DFT results

r2SCAN gives SiGe (Amm2) (+4.5% shear strain between [100] and [001]) an energy relative to the unstrained cell of 10.17 meV/atom and a shear stress of 3.389 GPa. PET-OMat-S+D3(BJ) (machine-learned potential) predicts that B4 MgSe (uniaxially strained by +2.25% along [1-100], zero transverse strain) has an energy relative to the unstrained cell of 2.819 meV/atom and a uniaxial stress, positive in tension of 1.546 GPa. MEAM (force field) predicts that Pd2Ti (I4/mmm, no. 139) (uniaxial strain ∥ [001]: -3%) has an energy relative to the unstrained cell of 5.965 meV/atom and a uniaxial stress, positive in tension of -4.402 GPa. N12 predicts that zinc-blende CdSe (uniaxial strain ∥ [110]: -1.5%) has an energy relative to the unstrained cell of 1.140 meV/atom and a uniaxial stress, positive in tension of -0.717 GPa. HSE06 gives Ga3AlN3As (Pm) (-1.2% biaxial strain in the (001) plane) an energy relative to the unstrained cell of 3.606 meV/atom and a mean in-plane stress, positive in tension of -3.596 GPa. r2SCAN gives Pb6SSe5 (C2/m) (+1% biaxial strain in the (100) plane) an energy relative to the unstrained cell of 1.320 meV/atom and a mean in-plane stress, positive in tension of 0.730 GPa. PET-OMat-S (machine-learned potential) predicts that Nb2Ta2CN (P3m1, no. 156) (-2% equibiaxial strain in (11-20)) has an energy relative to the unstrained cell of 16.24 meV/atom and a mean in-plane stress, positive in tension of -9.595 GPa. MACE-MPA-0 (machine-learned potential) predicts that In4SbPBi2 (I-4, no. 82) (+3% equibiaxial strain in (001)) has an energy relative to the unstrained cell of 7.553 meV/atom and a mean in-plane stress, positive in tension of 1.150 GPa.